First-principles data

| Formula | Symmetry | System | Method | Remark | Result |
|---|---|---|---|---|---|
| IrO2 | P42/mnm | S trapped at a vacancy of Ir, S next to 3 O, including the vacancy's formation, S taken from H2S with release of H2, removed Ir referred to the pure element | RPBE on rescaled r2SCAN geometries | not checked against measurements | solution energy (without zero-point energy) 2.87 eV; solution energy (with zero-point energy from r2SCAN) 2.81 eV |
| Al3Ru2 | I4/mmm, #139 | Ga-on-Ru substitution (Ga_Ru), chemical potentials bounded by the elemental phases or spontaneous vacancy formation, competing compounds not considered | RPBE on r2SCAN geometries | not checked against measurements | solution energy (Ru-rich, Ga from bulk Ga) 1.77 eV; solution energy (Al-rich, Ga from bulk Ga) 0.08 eV |
| Pd2Si | P-62m, #189 | Ti-on-Si substitution (Ti_Si), energetically preferred site among the inequivalent ones | optB86b-vdW on r2SCAN geometries | not checked against measurements | solution energy (against bulk Ti and bulk Si) 0.53 eV |
| Nb4N3 | I4/mmm, #139 | vanadium-on-Nb substitution, lowest-energy inequivalent site, rich limits bounded by the elemental phases or spontaneous vacancy formation, competing compounds not considered | optB86b-vdW on r2SCAN geometries | not checked against measurements | solution energy (Nb-rich, V from bulk V) 0.27 eV; solution energy (N-rich, V from bulk V) -1.75 eV |
| NbC | Fm-3m, #225 | Ge-on-C substitution (Ge_C) | r2SCAN | not checked against measurements | solution energy (against bulk Ge and diamond) 3.73 eV |
| Ge interstitial in a-Ta2O5 | - | q = +4, midgap Fermi level, mean over the most stable site in each supercell | HSE06 on r2SCAN geometries | not checked against measurements; a learned potential made the glass | solution energy (against a free Ge atom) -5.82 eV |
| Ta | P4_2/mnm, #136 | Ni interstitial defect (Ni_i) | r2SCAN | not checked against measurements | solution energy (against bulk Ni) 1.42 eV |
| MoSi2 | I4/mmm, #139 | Hf-on-Si substitution (Hf_Si), chemical potentials bounded by the elemental phases or spontaneous vacancy formation, competing compounds not considered | r2SCAN | not checked against measurements; may not be converged with the cell's size | solution energy (Mo-rich, Hf from bulk Hf) 0.99 eV; solution energy (Si-rich, Hf from bulk Hf) 1.69 eV |
| Ni2Si | Pnma, #62 | Cl at a vacancy trap on the Si sublattice, Cl adjacent to 9 Ni, relative to the defect-free crystal and gas-phase Cl2, pure Si as reservoir for the removed Si | r2SCAN | not checked against measurements | solution energy (without zero-point energy) 3.75 eV; solution energy (with zero-point energy) 3.76 eV |
| Al3Ti | I4/mmm, #139 | Os-on-Al substitution (Os_Al), energetically preferred site among the inequivalent ones | PBEsol on r2SCAN geometries | not checked against measurements | solution energy (against bulk Os and bulk Al) 0.59 eV |
| TiB2 | P6/mmm, #191 | Cl at a vacancy trap on the B sublattice, relative to the vacancy-free host, Cl adjacent to 3 B and 6 Ti, HCl as Cl source and H2 as by-product, pure B as reservoir for the removed B | RPBE on rescaled r2SCAN geometries | not checked against measurements | solution energy (without zero-point energy) 9.80 eV; solution energy (with zero-point energy from r2SCAN) 9.81 eV |
| Al2Au | Fm-3m, #225 | Fe-on-Au substitution (Fe_Au), chemical potentials bounded by the elemental phases or spontaneous vacancy formation, competing compounds not considered | r2SCAN | not checked against measurements | solution energy (Au-rich, Fe from bulk Fe) 1.51 eV; solution energy (Al-rich, Fe from bulk Fe) 0.06 eV |
| Al | Fm-3m, #225 | Br interstitial defect (Br_i), Br absorbed from Br2 gas into its preferred site, coordinated to 4 Al | RPBE on rescaled r2SCAN geometries | not checked against measurements; the small cell strains the interstitial, raising its energy | solution energy (without zero-point energy) 4.49 eV; solution energy (with zero-point energy from r2SCAN) 4.52 eV |
| IrSi | Pnma | W on Ir's site, rich limits set by the pure elements or spontaneous vacancies, ignoring other compounds | RPBE on r2SCAN geometries | not checked against measurements | solution energy (Ir-rich, W from bulk W) 1.66 eV; solution energy (Si-rich, W from bulk W) 0.33 eV |
| TaN | P-62m, #189 | He at a vacancy trap on the Ta sublattice, most stable inequivalent Ta site, He with 6 N + 2 Ta neighbours, including the vacancy formation energy, gaseous He reference, Ta removed to elemental Ta | r2SCAN+rVV10 on rescaled r2SCAN geometries | not checked against measurements | solution energy (without zero-point energy) 4.24 eV; solution energy (with zero-point energy from r2SCAN) 4.34 eV |
| NbB2 | P6/mmm, #191 | Cl at a vacancy trap on the B sublattice, Cl adjacent to 1 B, including the cost of creating the vacancy, HCl as Cl source with H2 as by-product, elemental reservoir for the removed B | r2SCAN | not checked against measurements; the real crystal is probably full of vacancies, unlike this ideal one | solution energy (without zero-point energy) 9.07 eV; solution energy (with zero-point energy) 9.07 eV |